Calculations on YbZnSn (10-10) (P6_3mc, No. 186) (11.9 Å film) with r2SCAN (remark: doubtful) yield a density of states within about 0.2 eV of the Fermi level of 2.844 states/eV per atom.